DFT results

compound & case & method & remark & harmonic wavenumber [cm-1] \\
\hline
(101)-oriented alpha-cristobalite SiO$_{2}$ with 4.9 Q3 Si-OH surface sites per nm² & band of the symmetric C-H stretch of CH3 bonded to C (one mode per cell) at the reacting site after the step O-MoCl4* + AlEt3 → O-MoEtCl3* + AlEt2Cl (earlier: MoCl5 binds at O-H and loses Cl as HCl), computational cell 1.6 nm² in area & DFT (PBEsol) & such values missed their lab check in r2SCAN+rVV10; another conformer than in r2SCAN+rVV10; the product may have lower forms & 2942 \\